Computed values

At the DFT (PBE) level, a (001)-oriented slab of RhGe (about 10 Å thick, with As for the outermost Ge) shows an average nearest-neighbor distance ⟨d_NN⟩ of 2.475 Å, a thickness excluding van der Waals radii of 8.753 Å and a d_NN between a substituted site and the rest of the film of 2.467 Å.

At the DFT (PBE) level, thortveitite-type In2Ge2O7(110) surface in C2/m (16.0 Å film) shows an average nearest-neighbor distance ⟨d_NN⟩ of 1.843 Å, a slab thickness d between the centres of the outermost atoms of 15.28 Å and a smallest interatomic separation of 1.738 Å.

According to rev-vdW-DF2, a sheet of PbSnS2 in P21/m (1 layer) has an average nearest-neighbor distance ⟨d_NN⟩ of 2.633 Å, a thickness excluding van der Waals radii of 2.890 Å, a lattice parameter a of 4.141 Å and a cell length b of 4.209 Å.

At the DFT (PBE) level, Sn2CuAu(10-10) surface in P-3m1 (3.7 Å film) shows an average nearest-neighbor distance ⟨d_NN⟩ of 2.662 Å, a slab thickness d between the centres of the outermost atoms of 1.912 Å and a smallest interatomic separation of 2.660 Å.

According to DFT (PBEsol), the (010) surface of WMoGeSi3 in Amm2 (6.8 Å film) has an average nearest-neighbor distance ⟨d_NN⟩ of 2.542 Å, a slab thickness d between the centres of the outermost atoms of 4.958 Å and a smallest interatomic separation of 2.473 Å.

According to r2SCAN meta-GGA, BiPd2SrP(110) surface in I4mm (6.6 Å film) has an average nearest-neighbor distance ⟨d_NN⟩ of 2.576 Å, a slab thickness d between the centres of the outermost atoms of 5.695 Å and a smallest interatomic separation of 2.267 Å.

According to DFT (PBEsol), the (10-10) surface of RuAl2 in P-3m1 (14.8 Å film) has an average nearest-neighbor distance ⟨d_NN⟩ of 2.509 Å, a slab thickness d between the centres of the outermost atoms of 13.76 Å and a smallest interatomic separation of 2.462 Å.

According to DFT (PBE), the (010) surface of NiSb2 in Pnnm (6.4 Å film) has an average nearest-neighbor distance ⟨d_NN⟩ of 2.517 Å, a slab thickness d between the centres of the outermost atoms of 4.794 Å and a smallest interatomic separation of 2.508 Å.